DFT results

[r²SCAN+U+rVV10] Ag2PbCuBr6 [P1, No. 1]: atomic volume = 27 Å³ per atom
[r2SCAN] La3Sc [I4/mmm]: shortest La–La distance = 3.59 Å, shortest La–Sc bond length = 3.59 Å
[r²SCAN+rVV10 shifted to the HSE06 gap] CsRb2CdBr5 [I4/mcm]: photon energy hν at the 1 per micron onset of direct absorption = 4.29 eV, calculated onset energy in excess of the band gap Eg = 0.15 eV, photon energy hν at the 10 per micron onset of direct absorption = 5.19 eV, 589 nm absorption coefficient due to k-conserving transitions = 0.00 per μm, ideal solar cell efficiency for a 0.5 μm thick absorber with direct absorption only = 0.0 %
[r²SCAN+U] V6O7F5 [P1, No. 1]: VBM offset between the two spin channels = 2.30 eV, spin splitting between the conduction band edges = 1.37 eV
[HSE06] Ba2BiPdO6 [C2/m]: calculated energy band gap = 1.5 eV
[r2SCAN] Ba2AgRuO6 [Pmmn, No. 59]: atomic volume = 14 Å³ per atom
[r2SCAN] Au4Ga3Sn [Pmm2, No. 25]: real part of the dielectric function at 633 nm = -26, ε″(633 nm) = 25
[r2SCAN] Lu3Ni8Al [P63/mmc]: average volume of lutetium atoms by Bader partitioning = 14.1 Å^3, average volume of nickel atoms by Bader partitioning = 14.6 Å^3, average volume of aluminum atoms by Bader partitioning = 7.5 Å^3
[r2SCAN] ZrNi4B4 [P42/nmc, No. 137]: g(EF) = 0.47 per eV per atom
[r²SCAN+rVV10] K2Pu2SnS6 [C2/m, No. 12]: VBM offset between the two spin channels = 1.72 eV, spin splitting between the conduction band edges = 0.27 eV
[r²SCAN+rVV10] Na2Y2HfSe6 [C2/m, No. 12]: energy separation ΔE to the next valence band = 0.00 eV
[r²SCAN+U] KSr2PuBr8 [P2/m]: Pu magnetic moment = 4.81 μ_B
[r2SCAN] RbH2AsO3Se [Cm, No. 8]: m* of holes at 5° from the a-axis = 3.4 mₑ, hole effective mass along the b axis = 3.6 mₑ, hole effective mass at 5° from the normal to the ab plane = 20 mₑ
[r2SCAN] ScGe [Cmcm, No. 63]: average Bader charge of Sc = 1.48 e, average Bader charge of Ge = -1.48 e
[r²SCAN+rVV10] Ba2OClF [P3m1, No. 156]: average volume of barium atoms by Bader partitioning = 26.5 Å^3, average volume of oxygen atoms by Bader partitioning = 21.0 Å^3, average volume of chlorine atoms by Bader partitioning = 33.7 Å^3, average volume of fluorine atoms by Bader partitioning = 15.4 Å^3
[r²SCAN+rVV10] Fr2Au2P2Se6 [C2/m, No. 12]: Au 5d orbital occupancy per atom = 9.6, centre of gravity of the occupied Au 5d states with respect to the top of the valence band = -3.07 eV, P 3p orbital occupancy per atom = 3.0, Se 4p orbital occupancy per atom = 4.5, centre of gravity of the occupied Se 4p states with respect to the top of the valence band = -2.35 eV
[r2SCAN] SrPd2SnSb [P4/nmm, No. 129]: average volume of strontium atoms by Bader partitioning = 19.4 Å^3, average volume of palladium atoms by Bader partitioning = 23.0 Å^3, average volume of tin atoms by Bader partitioning = 24.0 Å^3, average volume of antimony atoms by Bader partitioning = 26.3 Å^3
[r2SCAN] BaMgIn2Ga2 [P-3m1, No. 164]: unsigned quadrupole coupling constant (QCC) of Mg = 0.586 MHz, highest NQR transition frequency for Mg = 0.176 MHz, electric field gradient Vzz at In = 5.21 ×10²¹ V/m², asymmetry parameter of the electric field gradient at In = 0.00, unsigned quadrupole coupling constant (QCC) of In = 97.3 MHz, highest NQR transition frequency for In = 16.2 MHz
[r2SCAN] MgPaUO6 [P-31c, No. 163]: net magnetic moment μ = 0.1 μ_B/atom
[r²SCAN+rVV10] Ag2MnAlTe4 [I-4, No. 82]: unsigned quadrupole coupling constant (QCC) of Al = 0.492 MHz, highest NQR transition frequency for Al = 0.147 MHz, electric field gradient Vzz at Te = 11.6 ×10²¹ V/m², asymmetry parameter of the electric field gradient at Te = 0.16
[HSE06] BaAg2GeTe3S [P1, No. 1]: calculated energy band gap = 0.6 eV
[r2SCAN] Ti8Si [I4/mmm, No. 139]: reflectivity for light of wavelength 450 nm = 53 %, reflectivity for light of wavelength 550 nm = 51 %, reflectivity for light of wavelength 633 nm = 55 %, reflectivity for light of wavelength 650 nm = 56 %
[r2SCAN] K2Au [I4/mcm, No. 140]: unscreened free-carrier plasma energy ħω_p = 2.64 eV, lowest bare plasma energy over all polarisations = 2.29 eV, lowest plasmon excitation energy = 1.39 eV, energy width of the transparent range above the plasmon = 0.53 eV, percentage of solar radiation absorbed by an opaque slab = 59 %, visible light transmission (VLT) through a 10 nm film = 73 %
[r²SCAN+rVV10] Na2TmSbSe4 [P2/m, No. 10]: electron effective mass for density of states calculations = 0.57 mₑ, conduction band effective density of states Nc at 300 K = 1.1e+19 per cm³, energy distance from the lowest conduction band to the next = 0.83 eV, effective mass of a hole (m*h) = 0.50 mₑ, valence band DOS mass = 0.73 mₑ, effective density of states in the valence band at 300 K = 1.6e+19 per cm³